Calculated properties

r²SCAN predicts that ordered Mn-for-Cu substitution (1 per 16 Cu sites) in Cu in Fm-3m (neutral Cu₁₅Mn cell with Im-3m symmetry, [110] tension, lateral contraction and shears free to relax) (remark: not checked against measurements; earlier instabilities weren't tested) has an ideal tensile strength (first peak of the true stress) of 4.97 GPa, an engineering tensile strain at the peak stress of 7.5 % and a change in the ideal tensile strength from the pure host's of -8.5 %.